| Crystal | System | Theory | Remark | Segregation energy (from the interior of Si) [eV] | Segregation energy (from the interior of TiSi) [eV] | Partition energy (inside TiSi less inside Si) [eV] |
|---|---|---|---|---|---|---|
| Al in place of Si at the interface of TiSi(010) on Si(110) | 1.59×10¹⁴ per cm² | r2SCAN meta-GGA | the contact is strongly strained; the reference site may not be converged; an idealized interface; this method failed its lab check | -1.38 | -1.34 | -0.03 |